Calculated properties

Crystal & Symmetry & Method & Result \\
\hline
PtAgSe4 & Imma & r²SCAN+rVV10 & ε2 at 3 eV excluding the intraband (Drude) term 12; ε2 at 5 eV excluding the intraband (Drude) term 5.3 \\
Na3Pd3Cd2 & P-62m & r2SCAN meta-GGA & visible transmittance T_vis at a film thickness of 10 nm 35 %; spectral width of the hyperbolic regime 0.00 eV; average interband ε₂ between 800 and 2500 nm 26 \\
ScAsS & P4/nmm & r2SCAN meta-GGA & reflectance at 450 nm 43 %; reflectance at 550 nm 50 %; reflectance at 633 nm 46 %; reflectance at 650 nm 47 % \\
AlAu4Ag4 & I4/mmm & r2SCAN meta-GGA & modulus of rigidity (G) 22.2 GPa; elastic modulus 63.0 GPa; Poisson's coefficient ν 0.42; crystal density 13.5 g/cm^3; hydrostatic bulk modulus 127 GPa; A^U 7.8 \\